| compound | space group | theory | minimum distance from As to its nearest neighbors [Å] | longest As bond length in the first coordination shell [Å] |
|---|---|---|---|---|
| ordered AlP0.5As0.5 | Pm | DFT-PBE | 2.445 | 2.479 |